DFT results

DD-PBE0 on HSE06 geometries predicts that Au on Si's site next to C on Si's site in diamond cubic Si (space group Fd-3m) (charge -1, spin 1, about C3v symmetry, nucleus: Si with 4 Si at 2.35 to 2.37 Å, 3.82 Å from the atom with the most spin, mean of 6 alike) (remark: the isotropic part lacks core polarization) has a ²⁹Si a_iso of -11.0 MHz and a ²⁹Si anisotropic hyperfine parameter b (with A∥ = a + 2b) of -1.88 MHz.